{"compound": "HgTa3", "space_group": "P4/nmm", "method": "DFT-r2SCAN", "calculated energy gap [eV]": 0.0}
{"compound": "PtZn2O4", "space_group": "P2/c", "method": "DFT-r2SCAN", "calculated energy gap [eV]": 1.6}
{"compound": "CdCa3O4", "space_group": "I4/mmm", "method": "DFT-r2SCAN", "calculated energy gap [eV]": 2.5}
{"compound": "AuWTa2", "space_group": "P4/nmm", "method": "DFT-PBEsol", "calculated energy gap [eV]": 0.0}
{"compound": "K2CdTe2", "space_group": "Ibam", "method": "G0W0 with spin-orbit coupling", "calculated energy gap [eV]": 3.1}
{"compound": "ZrSc4N4", "space_group": "R-3m", "method": "DFT-r2SCAN", "calculated energy gap [eV]": 0.0}
{"compound": "SnIn7Sc7SrF48", "space_group": "P1", "method": "r2SCAN0", "calculated energy gap [eV]": 8.8}
{"compound": "GaMgON", "space_group": "Pca21", "method": "G0W0 with spin-orbit coupling", "calculated energy gap [eV]": 4.1}
{"compound": "CaHgTe2", "space_group": "C2/m", "method": "DD-r2SCANH with spin-orbit coupling", "calculated energy gap [eV]": 1.8}
{"compound": "ZnBe4Se5", "space_group": "Cmc21", "method": "DD-r2SCANH with spin-orbit coupling", "calculated energy gap [eV]": 4.4}
{"compound": "Al3FeNbSc", "space_group": "R-3m", "method": "DFT-r2SCAN", "calculated energy gap [eV]": 0.0}
{"compound": "Al2Yb4Sb2Se3", "space_group": "R-3m", "method": "DFT-HSE06", "calculated energy gap [eV]": 0.7}
{"compound": "CdAl2Te4", "space_group": "Pc", "method": "r2SCAN+rVV10", "calculated energy gap [eV]": 2.2}
{"compound": "Ta3GaSe6", "space_group": "P6322", "method": "DFT-r2SCAN", "calculated energy gap [eV]": 0.0}
{"compound": "Cd2MgTeSe2", "space_group": "Cmc21", "method": "r2SCAN+rVV10", "calculated energy gap [eV]": 1.8}
{"compound": "V2TeO7", "space_group": "Pca21", "method": "DFT-HSE06", "calculated energy gap [eV]": 3.8}